Simulation summary

Task: estimate the a dielectric-dependent hybrid + SOC result for a lead titanate/KTaxSb1−xO3 (x = 0.5) heterostructure, (001) orientation, at the in-plane lattice constant of SrTiO3 (remark: this method failed a lab check: barrier for electrons).
Answer: electron barrier from the first layer into the second 1.35 eV

Task: estimate the HSE06 + SOC result for an In0.25Ga0.75As0.4375P0.5625/aluminum arsenide heterostructure, (001) orientation, at the in-plane lattice constant of GaAs.
Answer: electron barrier from the first layer into the second 0.0325 eV, hole barrier from the first layer into the second 0.341 eV, calculated first layer's gap 1.60 eV and calculated second layer's gap 1.97 eV

Task: estimate the HSE06 + SOC result for a Si1−xGex (x = 0.1875)/Si0.59375Ge0.3125Sn0.09375 heterostructure, (001) orientation, at the in-plane lattice constant of Si0.75Ge0.25.
Answer: electron barrier from the first layer into the second 0.0924 eV, hole barrier from the first layer into the second -0.412 eV, calculated first layer's gap 1.01 eV and calculated second layer's gap 0.688 eV

Q: What does HSE06 + SOC give for an InxGa1−xAs (x = 0.375)/aluminum arsenide heterostructure, (001) orientation, at the in-plane lattice constant of In0.375Ga0.625As?
A: The electron barrier from the first layer into the second is 0.537 eV, the hole barrier from the first layer into the second is 0.474 eV, the calculated first layer's gap is 0.743 eV and the calculated second layer's gap is 1.75 eV.

Q: What does HSE06 + SOC give for a Zn0.5Cd0.5Se0.5Te0.5/MgSe1−xTex (x = 0.375) heterostructure, (110) orientation, at the in-plane lattice constant of GaSb?
A: The electron barrier from the first layer into the second is 0.732 eV, the hole barrier from the first layer into the second is 0.668 eV, the calculated first layer's gap is 1.44 eV and the calculated second layer's gap is 2.84 eV.

Q: What does HSE06 + SOC give for a HgxCd1−xTe (x = 0.6875)/Zn0.1875Cd0.625Mg0.1875Se0.125Te0.875 heterostructure, (001) orientation, at the in-plane lattice constant of CdTe?
A: The electron barrier from the first layer into the second is 0.934 eV, the hole barrier from the first layer into the second is 0.420 eV, the calculated first layer's gap is 0.105 eV and the calculated second layer's gap is 1.46 eV.

Task: estimate the HSE06 + SOC result for an indium arsenide/Al0.875Ga0.125As0.1875Sb0.8125 heterostructure, (001) orientation, at the in-plane lattice constant of InP.
Answer: electron barrier from the first layer into the second 1.09 eV, hole barrier from the first layer into the second -0.216 eV, calculated first layer's gap 0.319 eV and calculated second layer's gap 1.19 eV

Q: What does HSE06 + SOC give for a GaP1−xSbx (x = 0.6875)/InxAl1−xP (x = 0.0625) heterostructure, (110) orientation, at the in-plane lattice constant of In0.082Ga0.918As?
A: The electron barrier from the first layer into the second is -0.121 eV, the hole barrier from the first layer into the second is 1.61 eV, the calculated first layer's gap is 0.518 eV and the calculated second layer's gap is 2.01 eV.

Q: What does HSE06 + SOC give for an AlAs1−xSbx (x = 0.25)/In0.375Al0.625As0.6875Sb0.3125 heterostructure, (001) orientation, at the in-plane lattice constant of In0.25Al0.75As?
A: The electron barrier from the first layer into the second is 0.121 eV, the hole barrier from the first layer into the second is -0.442 eV, the calculated first layer's gap is 1.61 eV and the calculated second layer's gap is 1.29 eV.

Task: estimate the HSE06 + SOC result for a zinc oxide/CdxZn1−xO (x = 0.0625) heterostructure, (10−10) orientation, at the in-plane lattice constant of Cd0.0625Zn0.9375O.
Answer: electron barrier from the first layer into the second -0.165 eV, calculated first layer's gap 2.44 eV and calculated second layer's gap 2.29 eV

Q: What does HSE06 + SOC give for a ZnxMg1−xSe (x = 0.9375)/In0.4375Al0.375Ga0.1875P heterostructure, (110) orientation, at the in-plane lattice constant of In0.75Ga0.25P (remark: this method failed a lab check: barrier for electrons)?
A: The electron barrier from the first layer into the second is 0.285 eV.

Q: What does a dielectric-dependent hybrid + SOC give for a β-(AlxGa1−x)2O3 (x = 0.125)/β-AlGaO3 heterostructure, (−201) orientation, at the in-plane lattice constant of β-Al0.5Ga1.5O3?
A: The electron barrier from the first layer into the second is 0.666 eV, the calculated first layer's gap is 5.36 eV and the calculated second layer's gap is 6.23 eV.